DFT results

formula, space group, system, theory, remark, result
bare monoclinic HfO₂(001) substrate, -, "ordered monolayer of the phosphonic acid C6H6F9O3P (R-PO(OH)2 → RPO3H* + H*, R = 1H,1H,2H,2H-perfluorohexyl, H* on a surface anion)", optB88-vdW on rev-vdW-DF2 geometries, "not checked against measurements; the surface may rebuild to a lower form; a small difference, which magnifies errors; at one density or more, protons moved, so the layer isn't quite the equation's product; at one density or more, includes a rearrangement of the surface", "incremental reaction energy per added molecule (1.90 → 2.53 nm⁻², negative if exothermic) -3.1 eV; incremental reaction energy per added molecule (2.53 → 3.79 nm⁻², negative if exothermic) -3.8 eV"
zincite (zinc oxide), -, "(S_{O}–V_{Zn}) defect complex, charge -1, spin 1/2, about Cs symmetry, nucleus: Zn with 3 O at 1.94 to 1.96 Å and 1 S at 2.31 Å, 2.31 Å from the atom with the most spin", DD-PBE0 on HSE06 geometries, this charge is never the stable one; the isotropic part lacks core polarization, ⁶⁷Zn isotropic hyperfine interaction A_iso -6.41 MHz; ⁶⁷Zn anisotropic hyperfine constant b (A∥ = a + 2b) 2.33 MHz
isolated slab with 6 metal-atom layers built from bulk ferroelectric Pca21 ZrO₂ in the (010) orientation, -, "aluminum substituted for zirconium in the second cation layer, 2 Al and 1 oxygen vacancy per 54 Å² (2×1) cell, bare surfaces, polar axis along c", PBEsol on r2SCAN+rVV10 geometries, not checked against measurements, Al solution energy referenced to α-Al2O3 and m-ZrO₂ 0.583 eV per Al; vacuum-level offset of the doped film minus that of the undoped film (dopant-side face relative to the opposite face) -0.42 eV
amorphous oxide with a metal composition of In:Ga:Zn = 1:3:2, -, "Zn atom (bonded to 5 O at 1.94 to 2.20 Å), pristine, quenched model 8", HSE06 on r2SCAN geometries, such values missed their lab check; a learned potential made the glass, C_Q(⁶⁷Zn) 13.8 MHz
Al8SbAs7, F-43m, "interstitial Ru, an ordered alloy", DFT (r2SCAN), -, dNN(Ru–Al) at q = +2 2.58 Å; dNN(Ru–Al) at q = +1 2.56 Å; dNN(Ru–Al) at q = 0 2.53 Å
one Ne atom on free-standing monolayer 1H-MoTe2 with one Te vacancy in the upper face, -, -, r2SCAN+rVV10, r2SCAN+rVV10 missed its lab check on the few such cases measured, "E_ads,phys (upper side, < 0 if bound) -0.088 eV"
gaseous Ti(MeCp)H3, -, name: trihydrido(methylcyclopentadienyl)titanium, B2GP-PLYP-D3(BJ)//ωB97X-D3(BJ), not checked against measurements, vertical IE 9.43 eV; adiabatic ionisation potential (AIP) for forming the rearranged cation 7.85 eV; electron affinity (vertical) 0.47 eV; EA_adiab 0.92 eV; vertical detachment energy of the anion 1.19 eV
alpha-quartz GeO2, P3121, "interstitial H next to interstitial H, charge +1, spin 1/2, about C1 symmetry, nucleus: Ge with 4 O at 1.73 to 1.74 Å, 3.3 Å from the atom with the most spin", hybrid DFT (HSE06), this charge is never the stable one; the isotropic part lacks core polarization, ⁷³Ge isotropic HF parameter a -30.5 MHz; ⁷³Ge axial hyperfine parameter b (defined by A∥ = a + 2b) -1.20 MHz
IrO2, P42/mnm, "rutile-type structure, in tension along [001], other stresses relaxed", DFT (r2SCAN), "run without spin, though a magnetic state lies lower at the highest stress; past the first instability in r2SCAN", ΔV/V0 at 15% tensile strain 8.0 %; ΔV/V0 at 17.5% tensile strain 9.4 %; ΔV/V0 at 20% tensile strain 10.8 %
"the second transition state in the aqueous oxidation of the Si-Si bond of SiHF-Si on an edge of a ten-atom cage cut from silicon and capped with H, as on a (100) face (a cluster model of silicon) by ClO⁻", -, "3 further explicit waters, etchant at 1 mol/L, multistep oxidation; at this point: Si-O forms, Si-Si breaks and O-Cl breaks", B3LYP-D4/C-PCM, -, Si-Si bond distance (bond to the leaving group) 2.451 Å; unsigned wavenumber of the imaginary mode 353 cm-1
the reaction Co(CO)3(NO)* → Co(CO)3* + NO* on Si-terminated CoSi2(111) precovered with 2.7 N(CH3)2 per nm², -, 1.12 nm² cell, r2SCAN+rVV10//rev-vdW-DF2, the same calculation in rev-vdW-DF2 missed its lab check on clean surfaces' barriers; DFT didn't follow the whole path, Ea from the adsorbed reactant 0.25 eV
zincblende gallium arsenide, -, "(C_{As}–Se_{As}) defect complex, charge 0, Cs symmetry, atom: the defect's C, with 4 Ga as neighbours", DFT (r2SCAN), -, single-atom spring constant k_max along the stiffest direction with all other atoms clamped 14.2 eV/Å²; self-force constant along the middle principal axis with the rest of the lattice frozen 13.3 eV/Å²; on-site force constant along the softest direction (all other atoms fixed) 12.3 eV/Å²
substrate-free graphene, -, "one impact of a neutral 5 eV F atom, incident along the normal, aimed at a point 0.1 Å from the highest C atom, on a line that passes 0.10 Å from C at the top and 1.36 Å from C at the top, slab at 0 K", r2SCAN molecular dynamics, "the total energy wasn't well conserved; one trajectory, not a mean", max. recoil KE of any C slab atom 2.89 eV
bixbyite indium oxide, -, "(Mg_{In}–V_{In}) defect complex, In sites: CN = 6 to O, d_avg = 2.18 Å, and CN = 6 to O, d_avg = 2.19 Å, M = 2 μB (q = 0), 1 μB (q = -1)", hybrid DFT (HSE06), "the carrier changes its orbital on the way; one vibration describes it poorly; the host also self-traps holes; from an extrapolated curve; such barriers missed their lab check, and real ones can be far lower", classical hole capture barrier at charge -1 from the configuration coordinate diagram 0.00 eV; Marcus barrier for hole capture in charge state -1 0.00 eV
interstitial F in amorphous In-Zn oxide (In:Zn = 1:3), -, -, DD-PBE0, a learned potential made the glass; not checked against measurements; a lower hop is often missed; one hop doesn't show how mobile it is, "spread (standard deviation) across sites of the lowest one-hop diffusion barrier of F, charge -1 0.37 eV"
"silicon (100) surface, initially bare with p(2×2) buckled dimers, with 3.4 × 10¹⁴ S atoms/cm² adsorbed", -, "reaction 1/2 S2(g) → S(surface), 1.18 nm² slab cell", HSE06//r2SCAN+rVV10, "r2SCAN+rVV10 missed its lab check on metals; a rebuilt layer, which a real surface needn't reach", mean energy of reaction for building up this coverage from zero -2.30 eV; mean reaction energy between 1.7 nm⁻² and this coverage -2.15 eV
interstitial Si near the interface of Si4O5N2 on Si(001), -, "1.6 Å into the Si from interface 1, bonded to 1 N + 1 O + 1 Si at charge +2, bonded to 2 Si at charge -1", hybrid DFT (HSE06), one site in one model; its depth differs with its charge, "total spin moment in charge state +2 0.00 Bohr magnetons; shortest bond distance from the Si atom, to a neighbouring O, charge state +2 1.793 Å; partial charge of the silicon atom from intrinsic atomic orbitals, charge state +2 0.65 e"
hafnium silicate (HfSiO₄), I4₁/amd, "(La_{Hf}–V_{O}) defect complex, charge +2, spin 1/2, about C1 symmetry, nucleus: La with 7 O at 2.28 to 2.44 Å, part of the defect, 4.83 Å from the atom with the most spin", DD-PBE0 on HSE06 geometries, the defect's images may have set the spin's place; the isotropic part lacks core polarization, A_iso(¹³⁹La) 13.5 MHz; anisotropic HF constant b of ¹³⁹La (defined by A∥ = a + 2b) 7.85 MHz
orthorhombic lead zirconate, -, B_{Zr}, DFT (r2SCAN), -, "net atomic charge of B from Bader analysis, defect charge state +1 2.40 e; net atomic charge of B from Bader analysis, defect charge state -1 2.41 e; net atomic charge of B from Bader analysis, defect charge state -5 2.39 e"
cubic boron arsenide, F4̄3m, "Pdᵢ, optimal growth conditions for doping, Pd at -1.03 eV on a chemical-potential scale where the pure element is 0", r2SCAN with HSE06 band edges, a lower state may be missing; the defect may not keep this charge in a larger cell; not checked against measurements, defect formation energy at the valence band maximum (q = +1) 5.65 eV
wurtzite GaN, P63mc, "Be on Ga's site next to Mg on Ga's site, net spin 1 μB at charge -1 and 0 μB at charge -2", HISS, the pair isn't bound at some charges, configuration coordinate displacement ΔQ for the -1/-2 transition 1.66 amu^½ Å; largest single-atom relaxation between charge states -1 and -2 0.15 Å
one argon atom introduced into the amorphous Ru₅₀Ta₅₀ structure, -, "in one cell, at the highest saddle of the easiest endless path, with nearby atoms Ru 2.32, Ta 2.34, Ru 2.39, Ta 2.70 Å away, without zero-point energy", PBEsol on rescaled r2SCAN geometries, "not checked against measurements; a most stable site has a host atom moved to another place, and a lower one may have been missed; for H in metallic glasses such barriers are mostly above the measured ones; a learned potential made the glass", energy barrier to diffusion E_diff 2.45 eV
gas-phase protolysis Al(CH3CH(CH3)O)(CH3)2 + CH3C(O)OH → Al(CH3CH(CH3)O)(CH3C(O)O)(CH3) + CH4, -, -, ωB97X-D3(BJ), -, length of the reacting Al–C bond in the first reactant 1.95 Å; first-reactant Mayer bond order for the Al–C bond that undergoes reaction 1.08; atomic charge of Al in the first reactant from Hirshfeld population analysis 0.61 e; d(H–O) of the reacting bond in the second reactant 0.97 Å; Mayer bond order (MBO) of the reactive H–O bond in the second reactant 0.95
rhombohedral LaAlO3, R-3c, "Hf on Al's site next to interstitial H, in its lowest form at each charge", DFT (r2SCAN), "rough, as the host's stress is far from linear; the supercell may bias an open shell's anisotropy; not checked against measurements", "lowest principal elastic dipole moment at charge +1 and EF = Ev (positive sign: defect expands the lattice) 18.6 eV; elastic dipole tensor, middle principal component, q = +1, EF at VBM, positive if the defect expands the lattice 23.4 eV; maximum principal elastic dipole, charge +1, EF − E_VBM = 0 (positive for expansion) 31.4 eV"